[transition-state theory on ωB97M-V//r²SCAN+rVV10] α-cristobalite SiO2(101) with 4.9 single silanols per nm², reaction O-AlEt2* + O3 → O-AlEt(CH2CH2-OOOH)* (oxidant's insertion; following O-H* + AlEt3 → O-AlEt2* + C2H6; the grafted Al is bonded to one O and one OH of the surface), 1.63 nm² cell (remark: not checked against measurements; a higher saddle may lie on the way; a lower path may exist; a spin crossing wasn't calculated; a structure isn't fully relaxed; an electron probably moves on adsorption; its electronic state is in doubt; one determinant describes ozone poorly; the surface has already gained unpaired spins): log k (base 10, s⁻¹) referenced to the adsorbed state, T = 100 °C = -2.1, log k (base 10, s⁻¹) referenced to the adsorbed state, T = 200 °C = 0.7, log k (base 10, s⁻¹) referenced to the adsorbed state, T = 300 °C = 2.6, log k (base 10, s⁻¹) referenced to the adsorbed state, T = 400 °C = 3.9